Computed values

1. Ir2Si (001)/AgGaS2 (110) stack: r²SCAN+rVV10 shortest interatomic distance across the interface 2.15 angstrom, interface dipole potential 0.02 eV
2. α-FeSi2/Ga2AsSb (110): DFT (r2SCAN) interfacial energy 1.49 J/m²
3. TiSi2/ZnTe (001): DFT (r2SCAN) interfacial energy 1.26 J/m²
4. CuZn (110)/ZrO2-terminated BaZrO3 (001): r²SCAN+rVV10 (remark: this method failed a lab check: a work of adhesion's change between two substrates) ideal work of separation 0.98 J/m², effective work of adhesion min(W_sep, 2γ_metal) 0.98 J/m², θ_c 113 deg
5. NaInSe2 (10-14)/Na2S (111) stack: r²SCAN+rVV10 ideal work of separation 0.37 J/m², shortest interatomic distance across the interface 2.86 angstrom, interface dipole potential 0.74 eV
6. Ta (110)/PdSe2 (001) stack: r²SCAN+rVV10 (remark: this method failed a lab check: work of separation) ideal work of separation 3.09 J/m²
7. Bi2Te3 on GeI2: r²SCAN+rVV10 binding energy between the layers 11.38 meV/Å^2, interlayer distance 3.71 angstrom, interface dipole energy 0.07 eV
8. In0.875Ga0.125P/InP on In0.9375Ga0.0625P(001): HSE06 + spin-orbit coupling electron barrier from In0.875Ga0.125P into InP -0.010 eV, hole barrier from In0.875Ga0.125P into InP 0.004 eV, calculated energy gap of In0.875Ga0.125P 1.399 eV, calculated energy gap of InP 1.392 eV